{"compound": "ThCr2Si2-type BaPd2As2", "space_group": "No. 139", "method": "r²SCAN, from the optical spectrum", "free-carrier plasma energy [eV]": 4.76}
{"compound": "intermetallic BaMg2Tl2", "space_group": "No. 139", "method": "r²SCAN, from the optical spectrum", "free-carrier plasma energy [eV]": 4.41}
{"compound": "Li2La2Ge3", "space_group": "Cmcm", "system": "wavelength: 633, thickness: 10", "method": "r²SCAN+rVV10, from the optical spectrum", "free-carrier plasma energy [eV]": 1.73}
{"compound": "intermetallic Mg4Pt3", "space_group": "No. 123", "method": "r²SCAN, from the optical spectrum", "free-carrier plasma energy [eV]": 5.41}
{"compound": "RbAu5", "space_group": "P6/mmm", "method": "r²SCAN, from the optical spectrum", "free-carrier plasma energy [eV]": 5.21}
{"compound": "intermetallic Li2PdPt", "space_group": "No. 187", "system": "wavelength: 633, thickness: 10", "method": "PBE, from the optical spectrum", "free-carrier plasma energy [eV]": 6.35}
{"compound": "indium molybdenum sulfide In2MoS2", "space_group": "No. 160", "method": "r²SCAN+rVV10, from the optical spectrum", "free-carrier plasma energy [eV]": 6.49}
{"compound": "Ta2BS2", "space_group": "No. 164", "method": "r²SCAN+rVV10, from the optical spectrum", "free-carrier plasma energy [eV]": 4.22}
{"compound": "Li5Mg7Au4", "space_group": "P-43m", "method": "r²SCAN, from the optical spectrum", "free-carrier plasma energy [eV]": 6.55}
{"compound": "TaSiAs", "space_group": "No. 129", "method": "r²SCAN+rVV10, from the optical spectrum", "free-carrier plasma energy [eV]": 2.86}
{"compound": "Sb5Te4", "space_group": "No. 164", "method": "r²SCAN, from the optical spectrum", "free-carrier plasma energy [eV]": 4.07}
{"compound": "titanium telluride Ti5Te4", "space_group": "No. 87", "method": "r²SCAN, from the optical spectrum", "free-carrier plasma energy [eV]": 2.26}
{"compound": "B1 ZnTe", "method": "r²SCAN+rVV10, from the optical spectrum", "free-carrier plasma energy [eV]": 4.88}
{"compound": "tetragonal Ni12P5", "method": "r²SCAN, from the optical spectrum", "free-carrier plasma energy [eV]": 3.18}
{"compound": "molybdenum platinum silicide MoPtSi", "space_group": "No. 62", "method": "r²SCAN, from the optical spectrum", "free-carrier plasma energy [eV]": 2.79}
{"compound": "Ti4CNF4", "space_group": "No. 10", "system": "wavelength: 633, thickness: 10", "method": "PBEsol, from the optical spectrum", "free-carrier plasma energy [eV]": 3.46}
{"compound": "ordered Mg0.8Zn0.2PtGe", "space_group": "No. 119", "method": "r²SCAN, from the optical spectrum", "free-carrier plasma energy [eV]": 6.49}
{"compound": "lithium aluminum germanide Li3AlGe", "space_group": "No. 160", "method": "r²SCAN, from the optical spectrum", "free-carrier plasma energy [eV]": 3.51}
{"compound": "intermetallic Sr2Cu2Hg", "space_group": "No. 166", "system": "wavelength: 555, thickness: 10", "method": "PBEsol, from the optical spectrum", "free-carrier plasma energy [eV]": 3.94}
{"compound": "BaCu4As2", "space_group": "R-3m", "method": "r²SCAN, from the optical spectrum", "free-carrier plasma energy [eV]": 2.90}
{"compound": "zirconium osmium phosphide ZrOsP", "space_group": "No. 62", "method": "r²SCAN, from the optical spectrum", "free-carrier plasma energy [eV]": 3.00}
{"compound": "nickel indium phosphide Ni5InP", "space_group": "No. 123", "system": "wavelength: 633, thickness: 10", "method": "r²SCAN, from the optical spectrum", "free-carrier plasma energy [eV]": 3.06}
{"compound": "cesium iron phosphide CsFe2P2", "space_group": "No. 139", "method": "r²SCAN+rVV10, from the optical spectrum", "free-carrier plasma energy [eV]": 2.56}
{"compound": "magnesium platinum antimonide Mg4Pt3Sb4", "space_group": "No. 215", "method": "r²SCAN, from the optical spectrum", "free-carrier plasma energy [eV]": 3.32}
{"compound": "CaCo2B2", "space_group": "I4/mmm", "method": "r²SCAN, from the optical spectrum", "free-carrier plasma energy [eV]": 2.16}
{"compound": "intermetallic LuMgSn", "space_group": "No. 139", "method": "r²SCAN+rVV10, from the optical spectrum", "free-carrier plasma energy [eV]": 3.33}
{"compound": "intermetallic NbPt2", "space_group": "No. 71", "method": "r²SCAN, from the optical spectrum", "free-carrier plasma energy [eV]": 6.35}
{"compound": "intermetallic CuBeAl", "space_group": "No. 74", "method": "r²SCAN, from the optical spectrum", "free-carrier plasma energy [eV]": 6.02}
{"compound": "intermetallic LiMg2Au", "space_group": "No. 225", "system": "wavelength: 633, thickness: 10", "method": "PBEsol, from the optical spectrum", "free-carrier plasma energy [eV]": 7.33}
{"compound": "lithium tin antimonide Li4SnSb3", "space_group": "No. 123", "method": "r²SCAN+rVV10, from the optical spectrum", "free-carrier plasma energy [eV]": 6.61}
{"compound": "Li3AgH2", "space_group": "P-3m1", "method": "r²SCAN, from the optical spectrum", "free-carrier plasma energy [eV]": 4.98}
{"compound": "lithium platinum boride Li5Pt3B", "space_group": "No. 189", "method": "r²SCAN, from the optical spectrum", "free-carrier plasma energy [eV]": 3.95}